Computed values

compound, space group, case, functional, remark, result, experiment
Ga6P2As3Sb, #25, "neutral vacant P site, 24-atom cell", DFT (r2SCAN), -, average outward breathing displacement of the defect's nearest neighbours -0.180 angstrom; largest atomic shift in the host crystal 0.835 angstrom, -
Al5N4As, Cm, "C substituting for N (site 1 of 2), 1 in 12", r2SCAN+SOC, -, electronic density of states near the Fermi level (within about 0.4 eV) 0.036 states/eV per atom, -
Ag2AlGaSTe3, P1, -, DFT (PBEsol), doubtful: two programs disagree under PBEsol, max. Γ phonon freq. (computed cell) 390.3 cm^-1, -
BiBa3O, #221, "In-for-Bi substitution, 1 in 8", vdW-DF3-opt2, doubtful: it includes the strain energy of another functional's geometry, substitutional energy 0.8 eV, -
ordered Ba0.5Sr0.25Ca0.25Se0.75S0.25, #6, -, PET-MAD-S 1.6 (machine-learned potential), -, compression modulus 45 GPa, -
TiNb2Ga3, P2/m, -, DFT (r2SCAN), -, electronic density of states near the Fermi level (within about 0.4 eV) 0.448 states/eV per atom, -
Pt2HfMgSr(100) slab, #119, 4.3 Å film, TM, doubtful: it includes the strain energy of another functional's geometry, surface energy σ 1.3 J/m2, -
In3Au4Sb, #139, "Ag-for-In substitution (site 1 of 2), 1 in 12", DFT (r2SCAN), -, length of lattice vector a 5.650 angstrom; lattice parameter c 11.40 angstrom; average of the 6 shortest interatomic distances from the doping site 2.800 angstrom; ΔV_atom/V_atom -0.884 %, -
YPd5Al2, Fmmm, "Ga substituting for Al, 1 in 8", DFT (r2SCAN), doubtful, electronic density of states near the Fermi level (within about 0.4 eV) 0.253 states/eV per atom, -
Ag2CoIrTe4, P2/m, -, DFT (PBEsol), -, volume per atom 26 Å³/atom, -
SrMgH4, Cmc21, "K substituting for Sr, 12.5% K", hybrid DFT (HSE06), -, calculated largest eigenvalue gap in the neighborhood of the Fermi level 3.526 eV; calculated energy separation between the highest filled and lowest empty states 0.000 eV, -
Ni5Ta(100) slab, #12, 7.6 Å film, hybrid DFT (HSE06), -, electronic density of states near the Fermi level (within about 0.2 eV) 0.433 states/eV per atom, -
Sc4Y5Mg(110) slab, #123, 4.9 Å film, hybrid DFT (HSE06), -, electronic density of states near the Fermi level (within about 0.2 eV) 1.391 states/eV per atom, -
In, #176, -, DFT (PBEsol), -, electronic density of states near the Fermi level (within about 0.4 eV) 0.478 states/eV per atom, -
Fe3Co3Ni, P1, "Cu substituting for Co (next to 4 Co, 6 Fe and 4 Ni), 1 in 12", DFT (PBEsol), -, electronic density of states near the Fermi level (within about 0.4 eV) 0.972 states/eV per atom; spin polarization ratio near the Fermi energy -53.35 %; net spin magnetization integrated over the cell 52.15 μ_B; maximum spin magnetic moment on a single atom 2.622 μ_B, -
AuIn3Sn2S8, #160, "neutral vacant In site, 28-atom cell", DFT (PBEsol), -, electronic density of states near the Fermi level (within about 0.4 eV) 0.247 states/eV per atom, -
CoAl, P213, -, DFT (PBEsol), -, formation energy from the elements -0.4 eV per atom, CoAl (Pm-3m): formation enthalpy -26.4 kcal/mol (298 K)
GaAl4PAs4, Imm2, "(100) surface, 6.0 Å film", DFT (r2SCAN), -, surface energy σ 0.9 J/m2, -
RhTaO4, P2/c, "(001) surface, 10.2 Å film", hybrid DFT (HSE06), -, electron affinity χ 4.9 eV, -
KLiTlSb, R3m, -, DFT (r2SCAN), -, volume per atom 32 Å³/atom, -
AsP, P21/m, "sheet, 1 layer", r2SCAN+D4, -, electron affinity χ 4.0 eV, -
InNiY, #157, -, HSE03, -, electronic density of states near the Fermi level (within about 0.4 eV) 0.567 states/eV per atom, -
PdRhV6, #200, "neutral vacant Rh site, 32-atom cell, from the pure elements", DFT (r2SCAN), -, formation energy 4.7 eV, -
hexagonal La2O3, #164, "Si-for-O substitution (6-fold site), 5.56% Si", hybrid DFT (HSE06), doubtful, calculated largest eigenvalue gap in the neighborhood of the Fermi level 1.103 eV, undoped La2O3 (P-3m1): band gap 6.0 eV (approximate)